formula	system	theory	shortest bond from adsorbate Ni to surface Si [Å]	shortest bond from adsorbate C to surface Si [Å]	longest Ni-C bond length within the adsorbate [Å]	longest C-C bond length within the adsorbate [Å]
Ni(CH2CHCH2)Cp adsorbed on Si-terminated NiSi2(111) precovered with 2.6 N(CH3)2 per nm²	1.15 nm² cell	rev-vdW-DF2	2.35	1.91	2.27	1.50